* Ga2Zr [No. 74]: DFT-r2SCAN compression modulus 119 GPa